DFT results

When rhombohedral AlGeTe (R-3m) is calculated with HSE06, the calculated band gap is 1.28 eV.

We ran r2SCAN, against HSE06's band edges on Nb on Si's site in tetragonal SiS2 (I-42d) and found that its donor energy level below the bottom of the conduction band is 2.53 eV, its acceptor transition level relative to the valence band maximum is 3.02 eV and its deepest defect level measured from the nearest band edge is 1.68 eV.

When tetragonal Sc5Sb4Se (I4/m) is calculated with r2SCAN+rVV10, the calculated band gap is 0.00 eV.

When Ti incorporated on the Sr sublattice (Ti_Sr) in scheelite SrWO4 is calculated with the study of a defect in HSE06 (with r2SCAN's lattice and size correction), the HSE06 donor ionization energy is 2.19 eV, the defect acceptor charge transition level (CTL) relative to E_V from the HSE06 hybrid functional is 5.57 eV and the HSE06 ionization energy of the deepest defect level, measured from the nearer band edge is 2.35 eV.

We ran r2SCAN on CaBeO2 (P212121) and found that its enthalpy of formation is -2.94 eV atom⁻¹.

As measured, CaBr2 (Pnnm) has a formation enthalpy of -682.8 kJ/mol. When orthorhombic CaBr2 (NSP calculation) is calculated with r2SCAN, the enthalpy of formation is -2.31 eV atom⁻¹.

When La2Sc2O (P4/mmm) is calculated with r2SCAN+rVV10, the proportion of the equilibrium crystal habit covered by {001} faces is 12.6 %.

We ran r2SCAN on the (131) surface of HoNiGe3 (Cmmm) (remark: on (131), N next to Ho, H to Ho and Ni) and found that its dissociation barrier of adsorbed NH3 (r2SCAN) is 1.22 eV, its dissociative adsorption barrier of gas-phase NH3 (r2SCAN) is 0.14 eV, its energy of dissociatively adsorbed NH3 with adjacent fragments, using the r²SCAN functional is -0.57 eV and its E_TS(NH3 dissociation, r²SCAN) is 0.14 eV.

When the (011) surface of monoclinic Rb6AlSb3 (P21/m) is calculated with r2SCAN+rVV10, the surface energy is 0.33 J/m^2.

When the (11-22) surface of hexagonal RbHgAs (P63/mmc) is calculated with r2SCAN+rVV10, the surface energy is 0.46 J/m^2.

We ran r2SCAN+rVV10 on matlockite-type BaBrF (P4/nmm) and found that its shear modulus μ is 21 GPa and its E is 54 GPa.

When the (10-1) surface of monoclinic HgGeSe (P21/m) is calculated with r2SCAN+rVV10, the work function Φ is 4.38 eV.

When the (221) surface of Heusler MgNi2In (NSP calculation) is calculated with r2SCAN, the surface energy is 1.44 J/m^2.

We ran RPBE on the (123) surface of orthorhombic Pd6Au5Bi (Immm) and found that its H adsorption energy (RPBE) is -0.18 eV.

When cubic HfPd3 (Pm-3m) is calculated with r2SCAN, the mass per unit volume is 13.10 g/cm3, the energy relative to competing phases is 16 meV/atom, the cohesion energy is 5.53 eV atom⁻¹ and the electronic density of states at the Fermi level N(E_F) is 0.13 per eV per atom.

We ran r2SCAN on a neutral N vacancy (V_N) in rhombohedral Hf8C4N (R-3m) and found that its total magnetic moment difference (cell with one vacancy minus perfect cell) is 0.00 μB.